Calculated properties

orthorhombic Al2BP4Sc in Imm2, orthorhombic (in the GaAl2BP4 lattice) was studied in HSE06, where its calculated band gap equals 0.0 eV. triclinic C10H8Cl2AgI2N2 in P-1, triclinic was studied in HSE06+D3(BJ) (remark: doubtful: a missing or small moment may come from starting with too little spin, or none), where its calculated band gap equals 0.0 eV. Within PBEsol+SOC, CoPd2 in C2/m (spins ferromagnetic) is found to have a calculated band gap of 0.0 eV. tetragonal Cd4Fe5Mn in P4/mmm, tetragonal (in the MnFe5Ga4 lattice) was studied in PBEsol, where its calculated band gap equals 0.0 eV.